Simulation summary

DFT-r2SCAN predicts that a freestanding 1.1-nm-thick (100)-oriented thin film of Al$_{2}$Cu (I4/mcm, #140) (11 atomic layers, both faces Al-terminated and cut 1.09 Å above the next Al layer, with 3.5 O atoms/nm² adsorbed in an ordered layer on the top face, 300 K, current along [010]) (remark: not checked against measurements; partly reconstructed from the ideal cut) has a width-normalised ballistic conductance for a chemical potential shift of -0.2 eV of 7.35 G₀/nm, a width-normalised ballistic conductance for a chemical potential shift of -0.1 eV of 6.77 G₀/nm, a width-normalised ballistic conductance for a chemical potential shift of +0.1 eV of 7.05 G₀/nm and a width-normalised ballistic conductance for a chemical potential shift of +0.2 eV of 7.36 G₀/nm.